First-principles data

Cd2TeCl3(1 0 -2) surface (P21/c, no. 14); band alignment (HSE06, as a correction to r2SCAN+rVV10); limiting barrier from rutile TiO2 by HSE06 -1.27 eV; barrier for holes from rutile TiO2 by HSE06 -1.27 eV; barrier for electrons from rutile TiO2 by HSE06 at the most stable face 1.03 eV
BaTe2O6(1 1 0) surface (Cmcm, no. 63); band alignment (HSE06, as a correction to r2SCAN+rVV10); limiting barrier from rutile TiO2 by HSE06 -1.84 eV; barrier for holes from rutile TiO2 by HSE06 -1.84 eV; barrier for electrons from rutile TiO2 by HSE06 at the most stable face 1.95 eV
RbTaSBr4 (C2), (100) surface; band alignment (HSE06, as a correction to r2SCAN+rVV10); limiting barrier from rutile TiO2 by HSE06 -0.94 eV; barrier for holes from rutile TiO2 by HSE06 -0.94 eV; barrier for electrons from rutile TiO2 by HSE06 at the most stable face 0.41 eV